First-principles data

MoSi2(112) (tetragonal, Si termination) with P on one top-plane Si site
functional: rev-vdW-DF2
remark: this method missed its lab check on pure metals
ΔE_sub (P from PH3(g) − 3/2 H2(g), Si to Si(s)): -0.65 eV
solute segregation energy (zero at the corresponding site 4.4 Å deep, negative where this site is more stable): -0.33 eV

S_Si defect in the topmost plane of the Si-terminated (011) surface of PtSi, axes b < a < c
functional: r2SCAN+rVV10 on rescaled rev-vdW-DF2 geometries
remark: the same calculation in rev-vdW-DF2 missed its lab check on pure metals; metastable, as the impurity lies lower away from the site
reaction energy for substituting S for Si, consuming H2S(g) and releasing H2(g) and Si(s): 0.20 eV
solute segregation energy (zero at the corresponding site 5.1 Å deep, negative where this site is more stable): -1.84 eV